Relaxed structures from a DFT study of Cl substituting for Si at the coincidence interface of Si-terminated NiSi2(111) with Ta-terminated WC-type TaN(0001)

They can include metastable forms and reference structures, such as a clean host or a free molecule. Learned potentials proposed many of the starting structures, and made any amorphous part.

A periodic cell (ClN36Ni35Si69Ta48), relaxed in r2SCAN with the first 45 atoms held:
189
Lattice="9.52 3.2978 0 -7.616 6.5957 0 0 0 26.9676" pbc="T T T"
Si 3.81 4.396 0.139
N -1.902 5.495 21.661
N 4.791 1.666 21.769
N 1.925 2.19 21.811
N -0.964 2.732 21.757
N 6.663 3.867 21.811
N 0.955 4.912 21.769
N -4.764 6.065 21.757
N -7.614 6.595 21.839
N 5.684 6.611 21.769
N 2.842 7.132 21.811
N 0.023 7.69 21.757
N 3.81 4.396 21.869
Ta -2.245 3.911 23.131
Ta -0.358 5.991 23.131
Ta -3.103 6.585 23.131
Ta 6.404 2.234 23.228
Ta 0.64 3.231 23.228
Ta 4.386 7.724 23.228
Ta -1.256 1.156 23.312
Ta -5.983 7.106 23.312
Ta 1.533 8.225 23.312
Ta 3.572 2.708 23.351
Ta 5.392 5.034 23.351
Ta 2.467 5.447 23.351
Si -1.953 3.098 25.421
Si 5.538 3.337 25.393
Si 2.029 3.43 25.393
Si 3.864 6.422 25.393
Si -7.614 6.595 25.382
Si -3.953 6.738 25.421
Si 0.2 6.65 25.421
Ni -1.902 5.495 25.767
Ni 0.037 2.178 26.053
Ni -5.744 5.476 26.053
Ni 0.002 8.833 26.053
Ni 3.757 2.24 26.371
Ni 5.704 5.428 26.371
Ni 1.97 5.52 26.371
Si -3.798 4.416 26.811
Si -0.019 4.393 26.811
Si -1.889 7.677 26.811
Si 1.878 1.098 26.934
Si 7.633 4.372 26.934
Si 1.92 7.719 26.934
Si -1.953 5.482 1.294
Si -0.057 2.183 1.431
Si -5.765 5.488 1.432
Si -0.044 8.775 1.427
Si 3.739 2.199 1.621
Si 1.864 5.464 1.617
Si 5.632 5.461 1.624
Ni -3.869 4.424 2.225
Ni -0.111 4.361 2.242
Ni -1.924 7.65 2.215
Ni 1.799 1.067 2.292
Ni 7.583 4.359 2.277
Ni 1.849 7.702 2.273
Ni 3.735 4.367 2.451
Si -2.006 3.269 3.028
Si -3.869 6.596 3.007
Si -0.058 6.561 3.026
Si 1.795 3.269 3.075
Si 5.664 3.252 3.05
Si 3.741 6.596 3.057
Si 1.821 9.86 3.063
Si 1.738 1.055 4.609
Si -0.172 4.345 4.592
Si 7.489 4.349 4.588
Si -3.944 4.392 4.568
Si -2.006 7.642 4.557
Si 1.782 7.65 4.589
Si 3.663 4.34 4.7
Ni -3.944 6.607 5.322
Ni -2.099 3.238 5.361
Ni 1.723 3.247 5.407
Ni 5.593 3.231 5.362
Ni -0.113 6.545 5.354
Ni 3.683 6.553 5.378
Ni 1.738 9.82 5.369
Si -0.195 2.125 6.108
Si -5.842 5.466 6.07
Si -2.065 5.457 6.079
Si 3.668 2.172 6.165
Si 5.542 5.41 6.192
Si 1.763 5.451 6.175
Si -0.167 8.734 6.166
Si -2.181 3.204 7.728
Si 1.655 3.208 7.746
Si 5.513 3.228 7.72
Si 9.275 3.217 7.684
Si 3.624 6.526 7.711
Si -4.014 6.574 7.675
Si -0.236 6.569 7.69
Ni -0.289 2.072 8.347
Ni -5.899 5.433 8.312
Ni -2.138 5.443 8.325
Ni 3.606 2.17 8.482
Ni 1.671 5.448 8.508
Ni 5.44 5.378 8.538
Ni -0.273 8.72 8.485
Si -0.279 4.332 8.978
Si 1.702 7.72 9.138
Si 1.631 1.034 9.183
Si -3.983 4.355 9.238
Si 3.524 4.321 9.383
Si 7.372 4.335 9.43
Si -2.138 7.506 9.368
Si -5.871 5.475 10.595
Si 3.559 2.078 10.789
Si 1.759 5.726 10.788
Si -0.313 8.748 10.779
Si 5.341 5.354 10.876
Cl -0.481 3.569 10.961
Ni 1.718 0.947 11.414
Ni 1.73 7.938 11.355
Ni -4.144 4.262 11.483
Ni -2.146 7.554 11.736
Ni 3.366 4.439 11.841
Ni 7.04 4.093 11.924
Si 9.304 3.401 12.35
Si 5.094 3.095 12.444
Si 3.42 6.767 12.386
Si 0.036 6.932 12.369
Ni 0.775 4.725 12.508
Si -2.214 5.341 12.542
Si -4.387 6.343 12.453
Si 1.935 2.764 12.62
Si -2.652 2.893 12.581
Ta 1.627 0.605 14.428
Ta 1.645 8.229 14.428
Ta -1.27 1.143 14.51
Ta -4.981 4.42 14.51
Ta 5.418 4.939 14.537
Ta 2.569 5.457 14.54
Ta -1.227 8.779 14.513
Ta 3.568 2.778 14.626
Ta -0.295 6.014 14.638
Ta -3.115 6.649 14.637
Ta 0.63 3.292 14.691
Ta -2.154 3.879 14.72
N -7.583 6.598 15.939
N 1.941 2.204 16.038
N -3.785 3.286 16.036
N 6.693 3.851 15.995
N 3.839 4.415 16.044
N -4.731 6.073 15.996
N 2.909 7.146 15.952
N 0.058 7.705 16
N 4.816 1.681 16.06
N -0.932 2.732 16.102
N 0.992 4.951 16.059
N -1.883 5.525 16.102
Ta -5.06 4.405 17.439
Ta -6.008 7.148 17.434
Ta 1.623 8.254 17.417
Ta -1.231 8.806 17.45
Ta -1.242 1.091 17.454
Ta 3.519 2.759 17.484
Ta 0.662 3.296 17.498
Ta -2.203 3.847 17.499
Ta 5.418 4.952 17.464
Ta 2.57 5.509 17.463
Ta -0.282 6.06 17.475
Ta -3.153 6.611 17.476
N 4.784 1.667 18.908
N 1.929 2.193 18.919
N -0.934 2.734 18.918
N 6.684 3.854 18.908
N 3.827 4.405 18.926
N 0.986 4.95 18.914
N -1.885 5.506 18.898
N -4.755 6.052 18.893
N -7.595 6.595 18.898
N 5.712 6.593 18.906
N 2.87 7.151 18.899
N 0.033 7.712 18.892
Ta -2.22 3.839 20.325
Ta -5.082 4.401 20.346
Ta -0.294 6.048 20.321
Ta -3.167 6.609 20.32
Ta 1.595 0.553 20.363
Ta -1.26 1.093 20.369
Ta 6.367 2.212 20.35
Ta 3.507 2.756 20.387
Ta 0.652 3.286 20.361
Ta 5.398 4.949 20.383
Ta 2.553 5.493 20.383
Ta 1.603 8.247 20.359

A periodic cell (ClN36Ni35Si69Ta48), relaxed in r2SCAN with the first 45 atoms held:
189
Lattice="9.52 3.2978 0 -7.616 6.5957 0 0 0 26.9676" pbc="T T T"
Si 3.81 4.396 0.139
N -1.902 5.495 21.661
N 4.791 1.666 21.769
N 1.925 2.19 21.811
N -0.964 2.732 21.757
N 6.663 3.867 21.811
N 0.955 4.912 21.769
N -4.764 6.065 21.757
N -7.614 6.595 21.839
N 5.684 6.611 21.769
N 2.842 7.132 21.811
N 0.023 7.69 21.757
N 3.81 4.396 21.869
Ta -2.245 3.911 23.131
Ta -0.358 5.991 23.131
Ta -3.103 6.585 23.131
Ta 6.404 2.234 23.228
Ta 0.64 3.231 23.228
Ta 4.386 7.724 23.228
Ta -1.256 1.156 23.312
Ta -5.983 7.106 23.312
Ta 1.533 8.225 23.312
Ta 3.572 2.708 23.351
Ta 5.392 5.034 23.351
Ta 2.467 5.447 23.351
Si -1.953 3.098 25.421
Si 5.538 3.337 25.393
Si 2.029 3.43 25.393
Si 3.864 6.422 25.393
Si -7.614 6.595 25.382
Si -3.953 6.738 25.421
Si 0.2 6.65 25.421
Ni -1.902 5.495 25.767
Ni 0.037 2.178 26.053
Ni -5.744 5.476 26.053
Ni 0.002 8.833 26.053
Ni 3.757 2.24 26.371
Ni 5.704 5.428 26.371
Ni 1.97 5.52 26.371
Si -3.798 4.416 26.811
Si -0.019 4.393 26.811
Si -1.889 7.677 26.811
Si 1.878 1.098 26.934
Si 7.633 4.372 26.934
Si 1.92 7.719 26.934
Si -1.891 5.512 1.293
Si 0.015 2.211 1.435
Si -5.699 5.516 1.439
Si 0.022 8.814 1.436
Si 3.824 2.238 1.625
Si 1.938 5.513 1.627
Si 5.714 5.504 1.623
Ni -0.033 4.396 2.226
Ni -3.782 4.468 2.238
Ni -1.84 7.687 2.23
Ni 1.898 1.102 2.29
Ni 7.667 4.405 2.293
Ni 1.919 7.757 2.305
Ni 3.827 4.422 2.446
Si -3.769 6.642 3.042
Si 0.03 6.592 3.046
Si 0.026 0.036 3.093
Si -1.905 3.324 3.054
Si 1.891 3.317 3.056
Si 5.756 3.303 3.056
Si 3.837 6.65 3.066
Si 1.943 1.145 4.611
Si -0.006 4.42 4.578
Si 7.663 4.441 4.618
Si -3.768 4.477 4.59
Si -1.827 7.717 4.58
Si 1.938 7.761 4.628
Si 3.841 4.446 4.695
Ni 0.052 0.077 5.418
Ni -1.909 3.337 5.401
Ni 1.909 3.35 5.364
Ni 5.76 3.324 5.367
Ni 0.064 6.596 5.386
Ni -3.736 6.688 5.379
Ni 3.85 6.665 5.383
Si -5.638 5.566 6.119
Si 0.048 8.822 6.099
Si 0.027 2.286 6.185
Si 3.833 2.28 6.174
Si -1.862 5.542 6.192
Si 1.964 5.534 6.207
Si 5.73 5.526 6.191
Si 0.074 0.103 7.716
Si 5.754 3.337 7.703
Si 1.937 3.397 7.71
Si 0.044 6.615 7.742
Si 3.878 6.646 7.722
Si -3.713 6.685 7.736
Si -1.872 3.376 7.759
Ni 0.061 8.852 8.349
Ni -5.616 5.556 8.377
Ni 0.07 2.334 8.497
Ni 3.838 2.324 8.48
Ni 5.726 5.513 8.519
Ni -1.855 5.555 8.501
Ni 1.986 5.543 8.552
Si 1.944 7.779 9.148
Si 1.974 1.161 9.213
Si 7.702 4.454 9.166
Si -1.834 7.779 9.277
Si -3.702 4.426 9.386
Si 3.853 4.465 9.465
Si 0.004 4.555 9.513
Si -5.67 5.509 10.603
Si 0.118 8.908 10.656
Si 0.131 2.377 10.823
Si 3.868 2.355 10.871
Si 5.806 5.486 10.873
Si 1.965 5.594 10.918
Ni 7.809 4.441 11.386
Ni 1.987 7.848 11.383
Ni 1.94 1.133 11.459
Ni -1.744 8.091 11.522
Ni -3.812 4.216 11.756
Ni 0.229 4.533 11.945
Ni 3.881 4.515 11.912
Cl -2.648 6.214 12.134
Si 0.036 0.05 12.366
Si -1.58 3.083 12.441
Si 2.013 3.249 12.416
Si 5.985 3.522 12.447
Si 3.657 6.737 12.442
Si 0.181 7.031 12.41
Si -4.812 6.085 12.703
Ta 8.179 4.389 14.426
Ta 1.631 8.195 14.441
Ta 1.562 0.605 14.536
Ta 3.507 2.743 14.542
Ta 2.533 5.43 14.513
Ta -1.252 8.726 14.547
Ta 0.573 3.286 14.57
Ta -2.295 3.86 14.643
Ta -5.049 4.402 14.636
Ta 5.337 4.964 14.557
Ta -0.314 5.963 14.612
Ta -3.115 6.611 14.619
N 1.908 2.215 16.015
N -0.988 2.724 16.017
N 6.639 3.832 15.976
N 3.801 4.377 16.019
N 0.956 4.913 16.038
N -4.757 6.069 16.039
N 2.849 7.112 16.003
N 0.034 7.667 15.991
N -2.849 8.236 16.042
N 1.892 9.882 15.957
N -1.907 5.499 16.089
N 5.693 6.574 16.08
Ta 1.576 0.546 17.448
Ta 8.243 4.381 17.425
Ta 1.587 8.237 17.426
Ta -1.264 8.789 17.444
Ta 3.488 2.743 17.461
Ta 0.629 3.282 17.456
Ta -2.231 3.835 17.474
Ta 5.388 4.93 17.464
Ta 2.537 5.484 17.456
Ta -0.311 6.039 17.462
Ta -3.178 6.597 17.475
Ta 4.43 7.689 17.474
N 4.762 1.659 18.903
N 1.906 2.19 18.909
N -0.954 2.727 18.896
N 6.664 3.845 18.902
N 3.805 4.389 18.921
N 0.962 4.932 18.901
N -1.903 5.491 18.892
N -4.775 6.048 18.904
N 5.697 6.581 18.911
N 2.844 7.136 18.907
N 0.01 7.698 18.89
N 1.899 9.887 18.897
Ta 6.356 2.206 20.346
Ta 0.64 3.281 20.349
Ta -2.229 3.834 20.318
Ta -0.305 6.041 20.314
Ta -3.177 6.604 20.319
Ta 1.582 0.55 20.364
Ta 3.496 2.751 20.381
Ta 8.248 4.388 20.359
Ta 5.387 4.943 20.381
Ta 2.541 5.485 20.379
Ta 4.427 7.693 20.353
Ta 1.591 8.242 20.36

A slab (ClN36Ni35Si69Ta48), relaxed in r2SCAN with the first 45 atoms held:
189
Lattice="9.52 3.2978 0 -7.616 6.5957 0 0 0 37.73" pbc="T T F"
N -1.901 5.497 13.609
N 4.792 1.668 13.718
N -0.963 2.733 13.705
N 0.956 4.913 13.718
N -4.764 6.067 13.705
N 5.685 6.612 13.718
N 0.023 7.691 13.705
N 0.003 0 13.788
N 1.926 2.192 13.76
N 6.664 3.868 13.76
N 3.811 4.398 13.818
N 2.843 7.133 13.76
Ta -2.244 3.912 15.079
Ta -0.357 5.992 15.079
Ta -3.102 6.586 15.079
Ta 6.405 2.235 15.177
Ta 0.641 3.232 15.177
Ta 4.386 7.726 15.177
Ta -1.255 1.158 15.26
Ta 3.573 2.709 15.299
Ta 5.392 5.036 15.299
Ta 2.468 5.448 15.299
Ta -5.982 7.107 15.26
Ta 1.534 8.226 15.26
Si 0.003 0 17.331
Si 5.538 3.339 17.341
Si 2.03 3.431 17.341
Si 3.864 6.423 17.341
Si -1.952 3.1 17.37
Si -3.952 6.74 17.37
Si 0.2 6.652 17.37
Ni -1.901 5.497 17.716
Ni 0.037 2.179 18.001
Ni -5.744 5.477 18.001
Ni 0.003 8.835 18.001
Ni 3.757 2.242 18.319
Ni 5.705 5.429 18.319
Ni 1.97 5.522 18.319
Si -3.797 4.417 18.76
Si -0.018 4.395 18.76
Si -1.888 7.679 18.76
Si 1.878 1.1 18.882
Si 7.633 4.373 18.882
Si 1.921 7.72 18.882
Si 3.811 4.398 19.055
Cl 1.909 2.2 4.667
Ta 3.549 2.77 6.502
Ta 0.593 3.338 6.497
Ta -2.22 3.845 6.504
Ta -5.074 4.398 6.511
Ta 8.228 4.388 6.516
Ta 5.395 4.948 6.515
Ta 2.548 5.523 6.517
Ta -0.311 6.049 6.504
Ta -3.151 6.58 6.506
Ta -6.039 7.088 6.5
Ta 1.588 8.247 6.513
Ta -1.266 8.794 6.511
N 1.908 2.199 7.942
N 4.769 1.654 7.976
N -0.954 2.75 7.974
N 6.672 3.852 7.985
N 3.816 4.401 7.984
N 0.954 4.952 7.975
N -1.906 5.501 7.971
N -4.76 6.041 7.975
N 5.712 6.595 7.98
N 2.857 7.14 7.985
N 0.004 7.698 7.979
N 1.904 9.889 7.981
Ta 1.589 0.553 9.395
Ta -1.263 1.1 9.404
Ta 6.352 2.204 9.401
Ta 3.493 2.751 9.399
Ta 0.64 3.296 9.389
Ta -2.221 3.849 9.388
Ta 5.397 4.947 9.41
Ta 2.542 5.492 9.408
Ta -0.314 6.047 9.388
Ta -3.175 6.602 9.385
Ta 4.441 7.694 9.401
Ta 1.591 8.244 9.406
N 4.762 1.661 10.844
N -0.946 2.743 10.842
N 0.962 4.94 10.844
N -1.903 5.499 10.82
N -4.765 6.051 10.842
N 5.706 6.593 10.845
N 0.008 7.7 10.843
N 0.005 0.002 10.861
N 1.912 2.198 10.851
N 6.668 3.854 10.859
N 3.81 4.396 10.868
N 2.854 7.141 10.859
Ta 1.588 0.555 12.313
Ta 6.357 2.21 12.297
Ta 3.499 2.755 12.326
Ta 0.643 3.287 12.294
Ta -2.226 3.841 12.257
Ta 8.252 4.395 12.315
Ta 5.39 4.949 12.329
Ta 2.543 5.489 12.328
Ta -0.304 6.044 12.257
Ta -3.174 6.607 12.257
Ta 4.432 7.697 12.297
Ta 1.594 8.245 12.316
Si -1.898 5.5 20.217
Si 0.004 2.2 20.357
Si -5.709 5.502 20.358
Si 0.009 8.797 20.357
Si 3.805 2.223 20.546
Si 1.934 5.496 20.546
Si 5.703 5.479 20.546
Ni -3.795 4.442 21.142
Ni -0.033 4.386 21.15
Ni -1.865 7.671 21.147
Ni 1.875 1.083 21.219
Ni 7.657 4.381 21.219
Ni 1.908 7.734 21.219
Ni 3.815 4.397 21.387
Si -1.913 3.304 21.964
Si 1.877 3.291 21.998
Si 5.746 3.277 21.997
Si -7.61 6.597 22.036
Si -3.792 6.611 21.963
Si 0.011 6.584 21.969
Si 3.824 6.632 21.993
Si 1.897 1.091 23.55
Si -3.793 4.426 23.499
Si -0.013 4.397 23.507
Si -1.88 7.685 23.506
Si 3.819 4.4 23.644
Si 7.647 4.399 23.55
Si 1.908 7.715 23.551
Ni -1.912 3.308 24.297
Ni 1.881 3.294 24.329
Ni 5.75 3.283 24.324
Ni -3.795 6.614 24.296
Ni 0.013 6.589 24.307
Ni 3.828 6.632 24.316
Ni -7.608 6.596 24.371
Si -0.016 2.205 25.116
Si 3.817 2.206 25.093
Si -5.692 5.514 25.123
Si -1.901 5.505 25.096
Si 1.917 5.507 25.094
Si 5.722 5.501 25.099
Si 0.016 8.782 25.135
Si -1.894 3.311 26.644
Si -3.804 6.609 26.644
Si 0.008 0.003 26.694
Si 1.9 3.304 26.673
Si 5.733 3.299 26.671
Si 0.004 6.602 26.657
Si 3.82 6.609 26.658
Ni -0.011 2.207 27.423
Ni 3.82 2.204 27.399
Ni -5.696 5.503 27.439
Ni -1.905 5.509 27.414
Ni 1.915 5.516 27.401
Ni 5.727 5.505 27.414
Ni 0.01 8.791 27.459
Si 1.908 1.129 28.214
Si -3.798 4.404 28.227
Si 0.019 4.404 28.21
Si 3.802 4.399 28.204
Si 7.632 4.411 28.243
Si -1.916 7.709 28.24
Si 1.918 7.686 28.246
Si 3.797 2.219 29.838
Si -5.696 5.493 29.803
Si -1.905 5.506 29.79
Si 1.911 5.479 29.841
Si 5.732 5.508 29.789
Si 0.011 8.796 29.823
Si 0.031 2.217 29.851
Ni 1.916 1.063 30.443
Ni -0.031 4.428 30.439
Ni 3.856 4.429 30.432
Ni -3.795 4.4 30.509
Ni 7.597 4.391 30.508
Ni -1.875 7.681 30.506
Ni 1.922 7.731 30.512
Si 0.022 0.036 31.215
Si -1.867 3.305 31.206
Si 5.687 3.303 31.206
Si -3.814 6.623 31.208
Si 0.025 6.579 31.214
Si 3.807 6.578 31.2

A slab (ClN36Ni35Si69Ta48), relaxed in r2SCAN with the first 45 atoms held:
189
Lattice="9.52 3.2978 0 -7.616 6.5957 0 0 0 37.73" pbc="T T F"
N -1.901 5.497 13.609
N 4.792 1.668 13.718
N -0.963 2.733 13.705
N 0.956 4.913 13.718
N -4.764 6.067 13.705
N 5.685 6.612 13.718
N 0.023 7.691 13.705
N 0.003 0 13.788
N 1.926 2.192 13.76
N 6.664 3.868 13.76
N 3.811 4.398 13.818
N 2.843 7.133 13.76
Ta -2.244 3.912 15.079
Ta -0.357 5.992 15.079
Ta -3.102 6.586 15.079
Ta 6.405 2.235 15.177
Ta 0.641 3.232 15.177
Ta 4.386 7.726 15.177
Ta -1.255 1.158 15.26
Ta 3.573 2.709 15.299
Ta 5.392 5.036 15.299
Ta 2.468 5.448 15.299
Ta -5.982 7.107 15.26
Ta 1.534 8.226 15.26
Si 0.003 0 17.331
Si 5.538 3.339 17.341
Si 2.03 3.431 17.341
Si 3.864 6.423 17.341
Si -1.952 3.1 17.37
Si -3.952 6.74 17.37
Si 0.2 6.652 17.37
Ni -1.901 5.497 17.716
Ni 0.037 2.179 18.001
Ni -5.744 5.477 18.001
Ni 0.003 8.835 18.001
Ni 3.757 2.242 18.319
Ni 5.705 5.429 18.319
Ni 1.97 5.522 18.319
Si -3.797 4.417 18.76
Si -0.018 4.395 18.76
Si -1.888 7.679 18.76
Si 1.878 1.1 18.882
Si 7.633 4.373 18.882
Si 1.921 7.72 18.882
Si 3.811 4.398 19.055
Ta 1.588 0.551 6.509
Ta -1.267 1.099 6.509
Ta 6.35 2.201 6.506
Ta 3.493 2.751 6.511
Ta 0.638 3.298 6.506
Ta -2.219 3.847 6.5
Ta -5.076 4.398 6.506
Ta 5.396 4.947 6.511
Ta 2.543 5.497 6.511
Ta -0.313 6.048 6.5
Ta -3.172 6.598 6.5
Ta 1.59 8.246 6.509
N 0.003 0.001 7.983
N 4.762 1.654 7.977
N 1.908 2.199 7.982
N -0.948 2.747 7.976
N 6.666 3.85 7.982
N 3.811 4.398 7.986
N 0.958 4.946 7.977
N -1.901 5.498 7.968
N -4.76 6.047 7.976
N 5.712 6.595 7.977
N 2.858 7.145 7.982
N 0.004 7.698 7.976
Ta 1.588 0.551 9.402
Ta -1.267 1.099 9.402
Ta 6.35 2.202 9.396
Ta 3.494 2.751 9.406
Ta 0.639 3.297 9.396
Ta -2.22 3.846 9.383
Ta -5.077 4.397 9.396
Ta 5.396 4.947 9.406
Ta 2.543 5.496 9.406
Ta -0.312 6.047 9.383
Ta -3.172 6.599 9.383
Ta 1.59 8.246 9.402
N 4.764 1.659 10.845
N -0.948 2.742 10.842
N 0.962 4.942 10.845
N -1.901 5.497 10.819
N -4.764 6.049 10.843
N 5.706 6.593 10.845
N 0.008 7.7 10.842
N 0.003 0.001 10.862
N 1.912 2.198 10.859
N 6.666 3.853 10.858
N 3.811 4.398 10.869
N 2.855 7.143 10.858
Ta 1.588 0.554 12.315
Ta 6.357 2.21 12.296
Ta 3.499 2.755 12.328
Ta 0.643 3.287 12.296
Ta -2.226 3.841 12.256
Ta 8.251 4.394 12.315
Ta 5.39 4.949 12.328
Ta 2.544 5.489 12.328
Ta -0.304 6.044 12.256
Ta -3.173 6.607 12.256
Ta 4.433 7.697 12.296
Ta 1.593 8.245 12.315
Si -1.899 5.498 20.215
Si 0.003 2.198 20.356
Si -5.708 5.499 20.358
Si 0.009 8.794 20.358
Si 3.805 2.224 20.547
Si 1.931 5.492 20.547
Si 5.704 5.478 20.545
Ni -3.794 4.438 21.142
Ni -1.867 7.669 21.148
Ni 1.875 1.081 21.215
Ni -0.039 4.382 21.155
Ni 7.658 4.379 21.217
Ni 1.909 7.731 21.218
Ni 3.815 4.401 21.391
Si -1.919 3.298 21.975
Si 1.875 3.288 21.993
Si 5.746 3.276 21.996
Si -7.61 6.593 22.034
Si -3.795 6.606 21.962
Si 0.01 6.582 21.968
Si 3.825 6.634 22.003
Si 1.894 1.086 23.544
Si -3.793 4.422 23.501
Si -0.022 4.387 23.513
Si 7.644 4.39 23.549
Si -1.882 7.678 23.505
Si 1.907 7.709 23.548
Si 3.819 4.405 23.647
Ni -1.924 3.29 24.321
Ni 1.88 3.291 24.317
Ni 5.749 3.276 24.321
Ni -3.802 6.609 24.294
Ni 0.013 6.582 24.305
Ni 3.829 6.641 24.336
Ni -7.607 6.588 24.366
Si -0.011 2.195 25.113
Si 3.814 2.201 25.083
Si -5.696 5.522 25.146
Si -1.906 5.498 25.089
Si 1.919 5.5 25.094
Si 5.708 5.486 25.127
Si 0.016 8.777 25.131
Si -3.803 6.596 26.638
Si 0.013 6.589 26.647
Si -1.914 3.286 26.666
Si 1.904 3.295 26.656
Si 5.735 3.288 26.664
Si -7.611 6.592 26.688
Si 3.822 6.626 26.68
Ni -0.003 2.194 27.415
Ni 3.824 2.19 27.382
Ni -1.902 5.495 27.405
Ni 1.928 5.506 27.399
Ni -5.698 5.535 27.489
Ni 5.695 5.474 27.467
Ni 0.014 8.777 27.46
Si -3.805 4.397 28.22
Si 0.023 4.395 28.187
Si 7.629 4.401 28.234
Si -1.901 7.686 28.219
Si 1.921 7.684 28.241
Si 1.909 1.15 28.283
Si 3.776 4.37 28.278
Si 3.883 2.158 29.723
Si -0.003 2.215 29.809
Si -1.925 5.485 29.778
Si 1.905 5.509 29.803
Si 0.011 8.789 29.826
Si 5.658 5.451 29.852
Si -5.698 5.563 29.86
Ni -0.037 4.436 30.407
Ni -3.827 4.37 30.483
Ni 7.592 4.39 30.492
Ni -1.882 7.663 30.51
Ni 1.932 7.744 30.506
Ni 1.96 1.182 30.575
Ni 3.759 4.313 30.575
Si 0.007 0.042 31.235
Si -1.871 3.31 31.188
Si 5.737 3.272 31.244
Si -3.774 6.56 31.237
Si 0.03 6.569 31.207
Si 3.787 6.572 31.225
Cl 2.405 2.996 32.125
